Calculated properties

formula  space group  method  magnetization M [μB/atom]
Ti3NbO8  P2/m  r²SCAN+U  0.0